According to B3LYP-D4/C-PCM with no outer waters, aqueous [Mn(OH)3(H2O)]⁻ (distorted tetrahedral, sextet) has a O-H bond length of the most positive H of 0.971 Å, a zero-point energy of 151.0 kJ/mol and a coordination number of Mn of 4.
According to harmonic transition-state theory on optB88-vdW//rev-vdW-DF2, SiH₃F* → SiH₂F* + H* on Si/Ti-terminated Ti₅Si₃(0001) (remark: the same calculation in rev-vdW-DF2 missed its lab check on barriers; the program warned about an electronic state; the saddle has no imaginary mode on a rigid slab; the barrier may be too low, as DFT didn't follow the whole path; it probably has a faster way to split; the saddle is mainly another motion than the bond's breaking) has a log10 of the forward rate constant in s⁻¹ (200 °C) of 7.8, a log10 of the forward rate constant in s⁻¹ (300 °C) of 8.7, a log10 of the forward rate constant in s⁻¹ (400 °C) of 9.3 and a log10 of the backward rate constant in s⁻¹ (300 °C, per site at unit coverages) of 0.3.
At the r2SCAN ΔSCF level, a vacancy on the oxygen sublattice in rhombohedral LAO (charge +2, atom: Al with 5 O at 1.77 to 1.86 Å, 2.1 Å from the defect) (remark: such values missed their lab check, which had only other elements) shows a core-level Al 2p binding-energy shift (relative to the perfect crystal) of 0.26 eV, an initial-state part of the Al 2p shift (relative to the perfect crystal) of 0.28 eV and a final-state (screening) part of the Al 2p shift (relative to the perfect crystal) of -0.02 eV.
At the transition-state theory on rev-vdW-DF2//r2SCAN+rVV10 level, the reaction [C4H7O2]* + Hf(NMe2)4 → NMe2* + [C4H7O2]Hf(NMe2)3 (Hf(NMe2)4 = tetrakis(dimethylamido)hafnium) at a full inhibitor layer of butanoic acid (bound by nPrCOOH + OH* → C4H7O2* + H2O; 3.4 per nm²), less one molecule per cell, on amorphous SiO₂ film surface with an areal OH density of 4.1/nm² (1.45 nm² supercell, gas pressure 10 Pa) (remark: not checked against measurements; a higher saddle may lie on the way; an unconfirmed saddle; one patch of a glass that a learned potential made; the by-product is still bonded; the slab has a lower form; with estimated vibrations) shows a log10 of the net rate per site in s⁻¹, ignoring competing reactions (150 °C) of -11.6, a log10 of the net rate per site in s⁻¹, ignoring competing reactions (250 °C) of -10.4 and a log10 of the net rate per site in s⁻¹, ignoring competing reactions (350 °C) of -9.6.
According to RPBE//rev-vdW-DF2, the CH₃NH₂* fragmentation step giving CH₃* + NH₂* on an Cu(111) slab (remark: not checked against measurements) has a reaction energy (each species adsorbed separately) of 0.94 eV.
According to r2SCAN+rVV10, the reaction O-H* + MoCl5 → O-MoCl4* + HCl at a full inhibitor layer of aniline (bound by aniline + OH* → C6H6N* + H2O; 2.7 per nm²) on amorphous MoO₃ with 4.1 OH/nm² (model of the native oxide on Mo) (A = 1.46 nm² per cell) (remark: not checked against measurements; one patch of a glass that a learned potential made) has a reaction energy (from the separated reactants to the separated products) of -0.79 eV.
At the HSE06 ΔSCF on r2SCAN geometries level, gallium replacing silicon in 4H-silicon carbide (space group P6₃mc, hexagonal) (4H polytype, charge -1, on the Si site with 4 C at 1.89 to 1.90 Å, atom: Si with 4 C at 1.84 to 1.90 Å, 3.1 Å from the defect) (remark: such values missed their lab check; the frozen core may make Si's shifts 10 to 20% too large) shows a core-level Si 2p binding-energy shift (relative to the same site in the perfect crystal) of -0.51 eV and a core-level Si 2p binding-energy shift (relative to the mean over Si's sites in the perfect crystal) of -0.49 eV.
At the ωB97M-V//ωB97X-D3(BJ) level, gaseous TiMe3 (name: trimethyltitanium) (remark: a ground state's spin is unsure) shows a Ti 3d share of the extra electron's orbital in the relaxed anion of 94 % and a root-mean-square radius of the extra electron's orbital in the relaxed anion of 1.1 Å.
According to r2SCAN+rVV10, the reaction Zr(CH3)3* + F* + Al(CH3)3(g) → Zr(CH3)4* + AlF(CH3)2(g) at the added Zr atom (originally bonded to 6 F) on β-ZrF₄(100) slab with one ZrF₄ unit added (surface area of 1.54 nm² per cell) (remark: not checked against measurements) has a reaction energy of the ligand's uptake of 0.77 eV.
According to B2GP-PLYP-D3(BJ)//ωB97X-D3(BJ), the dissociation of AgCl(CO) into Ag(CO) and Cl in the gas phase (remark: not checked against measurements) has a bond dissociation energy at 0 K of 4.19 eV.
At the HSE06 level, Te-for-Se substitution in a freestanding monolayer of InSe (remark: a lower bound, as the guest's own compounds aren't counted; not checked against measurements) shows a formation energy when neutral (In-rich, with Te from solid Te) of -0.86 eV and a formation energy when neutral (Se-rich, with Te from solid Te) of 0.43 eV.
At the rev-vdW-DF2 level, an ordered monolayer of the phosphonic acid C6H7O3P (R-PO(OH)2 → RPO3H* + H*, R = phenyl, H* on a surface anion) on bare monoclinic WO3(001) (1.84 molecules per nm², 1 per cell) (remark: not checked against measurements; protons moved, so the layer isn't quite the equation's product) shows a reaction energy per molecule (from the uncoated surface and the gas, negative if favourable) of -2.21 eV and a reaction energy per area (from the uncoated surface and the gas, negative if favourable) of -4.1 eV/nm².
According to r2SCAN with a full core hole, an O atom (neighbours Zn at 1.96 Å (which has 4 O), In at 2.08 Å (6 O), In at 2.17 Å (5 O), Zn at 2.31 Å (5 O); 2.68 Å from the defect) at an O vacancy (charge 0; the missing O was bonded to 2 In and 1 Zn; nearest metals In at 1.7 Å, Zn at 1.7 Å, In at 1.8 Å, Zn at 3.4 Å and Zn at 3.5 Å) in non-crystalline In-Zn oxide of metal composition In:Zn = 1:1 (1 eV broadening applied, energy calibrant: measured ZnO peak) (remark: such values missed their lab check; a learned potential made the glass) has an onset of the O K-edge absorption (where the cross-section reaches 0.25 Mb) of 531.00 eV, a centroid of the O K-edge absorption (over 528 to 548 eV) of 538.31 eV, a peak energy of the O K-edge absorption (1st of 4 peaks) of 532.9 eV, a peak energy of the O K-edge absorption (2nd of 4 peaks) of 535.0 eV, a peak energy of the O K-edge absorption (3rd of 4 peaks) of 537.1 eV and a peak energy of the O K-edge absorption (4th of 4 peaks) of 543.0 eV.
At the ωB97M-V//ωB97X-D3(BJ) level, the gas-phase ion-pair formation e⁻ + HfCl(OMe) → Hf(OMe)⁺ + Cl⁻ + e⁻ (remark: not checked against measurements; the spin-orbit correction may lower a closed shell slightly too much) shows a thermochemical threshold energy at 0 K of 7.77 eV.
According to r²SCAN, a vacancy on the silicon sublattice in cubic osmium monosilicide (OsSi) (space group Pm-3m, cubic) (remark: this method missed its lab check on diffusion in compounds; uses lower magnetic states in which it wasn't relaxed) has an effective formation energy (stoichiometric crystal at 300 °C) of 0.89 eV.
At the ωB97M-V//ωB97X-D3(BJ) level, gaseous HfCpF2⁺ (cation of: (cyclopentadienyl)difluorohafnium) shows a ground-state spin multiplicity of 1.
At the r2SCAN+rVV10 level, a free-standing HfO₂ slab (parent phase: tetragonal P42/nmc, orientation: (112), cation layers: 8) (3.6 × 3.6 × 5.2 Å cell setting, surface peroxide formed by adding 1 O per face per 36 Å² cell) (remark: not checked against measurements) shows a spacing between cation layers 7 and 8 (counted from the face with the higher vacuum level) of 1.518 Å.
At the r2SCAN on HSE06 geometries level, a nitrogen antisite on the oxygen site in sinoite (disilicon dinitride oxide) (charge +1, spin 1, about Cs symmetry, nucleus: N with 2 Si at 1.77 Å, part of the defect and with the most spin) (remark: HSE06, which gave the structure, may spread the hole too far; in a test radical the isotropic part was over 25% off the all-electron value) shows an isotropic ¹⁴N hyperfine coupling a of 40.2 MHz and an axial ¹⁴N hyperfine coupling b (A∥ = a + 2b) of -17.8 MHz.
According to r2SCAN+rVV10, ZrO₂ (polar orthorhombic Pca2₁) doped with Sc on 6.25% of the cation sublattice and charge-balanced by vacancies on 1.56% of O sites (lattice-matched to the polar phase's (111) plane under -3% biaxial strain, own minimum-energy orientation, cation disorder from a single Zr₃₀Sc₂O₆₃ SQS) (remark: not checked against measurements) has an energy relative to the polar Pca21 film of -1.5 meV per formula unit.
At the harmonic transition-state theory on r2SCAN+rVV10//rev-vdW-DF2 level, F atom transfer from adsorbed SiH₃F to the Si-terminated NiSi₂(111) surface, leaving SiH₃* (remark: the same calculation in rev-vdW-DF2 missed its lab check on barriers) shows a log10 of the forward rate constant in s⁻¹ (200 °C) of 2.2, a log10 of the forward rate constant in s⁻¹ (300 °C) of 3.9, a log10 of the forward rate constant in s⁻¹ (400 °C) of 5.1, a log10 of the backward rate constant in s⁻¹ (300 °C, per site at unit coverages) of -4.6 and a log10 of the reaction probability per collision from the gas (300 °C) of -9.0.
According to ωB97X-D3(BJ), RhCl(CO) + Si₂H₆ → Rh(SiH₃)₂Cl(CO) (gas phase, oxidative addition) has a Hirshfeld charge on the Rh in the first reactant of 0.40 e, a Si-Si distance (reacting bond in the second reactant) of 2.33 Å, a Si-Si Mayer bond order (reacting bond in the second reactant) of 0.95 and a Hirshfeld charge on the Si at the reaction site in the second reactant of 0.2 e.
According to r2SCAN+rVV10//rev-vdW-DF2, the reaction cyclo[CH2CH2CH2CH2CH2CH2CH2CH2]* → cyclo[CH2CH2CH2CH2CH2CH2CH2CH]* + H* on Ir(211) (remark: not checked against measurements) has a reaction energy (each species adsorbed separately) of -0.85 eV.
At the transition-state theory on rev-vdW-DF2//r2SCAN+rVV10 level, the reaction GeH4 → GeH3* + H* (opening one of the surface's Si-Si bonds) on H-terminated Si(110) (one H per top-layer Si atom) (1.25 nm² supercell, gas pressure 10 Pa) (remark: this method missed its lab check on sticking probabilities; the product can fall back, so it assumes a further step that takes 1 s; with estimated vibrations) shows a log10 of the net rate per site in s⁻¹, ignoring competing reactions (150 °C) of -24.8, a log10 of the net rate per site in s⁻¹, ignoring competing reactions (250 °C) of -19.8, a log10 of the net rate per site in s⁻¹, ignoring competing reactions (350 °C) of -18.1 and a log10 of the net rate per site in s⁻¹, ignoring competing reactions (450 °C) of -17.3.
At the r²SCAN level, the coherent twin boundary on (111) in ZnSe (space group F-43m) (a rotation twin, under 2% tensile biaxial strain in the plane) shows an expansion normal to the fault of 0.015 Å and a step in an electron's potential energy across the fault (going towards the cation face) of 0.016 eV.